VFeP2 (#31) / DFT-r2SCAN / total magnetic moment per atom: 0.7 μB/atom
CsBa2Br5 (#14) / HSEsol / total magnetic moment per atom: 0.0 μB/atom